Simulation summary

Q: What does r2SCAN give for Si6GeC3Sn2 [Cm]?
A: The heat of formation is 0.36 eV/atom.

Task: estimate the LDA result for HfSeSi [P4/nmm] (remark: doubtful: it includes the strain energy of another functional's geometry).
Answer: heat of formation -1.09 eV/atom

Task: estimate the PBE result for MoSi₆W₂ [C2/m] (remark: doubtful: it includes the strain energy of another functional's geometry).
Answer: heat of formation -0.39 eV/atom

Task: estimate the PBE result for Ga₂InN₅Sc₂ [Imm2] (remark: doubtful: it includes the strain energy of another functional's geometry).
Answer: heat of formation -0.65 eV/atom